1. IGZO (InGaZnO4), PKA on the O sublattice, layered, Ga/Zn-ordered structure, axes b < a < c, bonded to 1 Ga and 3 In, 182-atom cell at 0 K, kicked along [-1 0.76 0.51], 20° from pointing at a bonded neighbour, on a line that passes 0.8 Å from the In atom 2.1 Å ahead, one trajectory after a recoil of 29.7 eV: RPBE on r2SCAN geometries (remark: not checked against measurements; may be off, as a trajectory didn't conserve energy well; may depend on the k-points and the cell's size) max. PE over trajectory frames (perfect lattice taken as zero) 19.12 eV
2. disilicon dinitride oxide (Si2N2O), PKA on the Si sublattice, sinoite-type, c < b < a setting, N_3O_1 site, 200-atom supercell, 0 K, PKA direction ~3° from [-100], 15° from a nearest-neighbour bond direction, impact parameter 0.2 Å to the Si atom 3.1 Å ahead, one run with a 27.1 eV PKA: RPBE on r2SCAN geometries (remark: not checked against measurements) max. PE over trajectory frames (perfect lattice taken as zero) 20.23 eV
3. molybdenum disulfide (MoS2), PKA on the S sublattice, 2H polytype, bonded to 3 Mo, 150-atom cell at 0 K, r2SCAN+rVV10 lattice, recoil about 3° off [0001] and 47° from a bonded neighbour, impact parameter 0.2 Å to the S atom 3.1 Å ahead, single trajectory at 32.6 eV recoil energy: r2SCAN molecular dynamics excess potential energy over the defect-free crystal at t = 4.06 fs 3.01 eV, excess potential energy over the defect-free crystal at t = 5.77 fs 5.96 eV, excess potential energy over the defect-free crystal at t = 8.54 fs 11.16 eV, excess potential energy over the defect-free crystal at t = 11.67 fs 15.29 eV, excess potential energy over the defect-free crystal at t = 18.96 fs 15.60 eV, excess potential energy over the defect-free crystal at t = 26.11 fs 8.82 eV
4. AlAs (space group F-43m), recoiling As atom, bonded to 4 Al, 144-atom cell at 0 K, kicked along [0.17 -1 0.01], 48° from pointing at a bonded neighbour, on a line that passes 1.6 Å from the Al atom 4.4 Å ahead, one trajectory after a recoil of 17.2 eV: r2SCAN molecular dynamics excess potential energy over the defect-free crystal at t = 677.84 fs 10.47 eV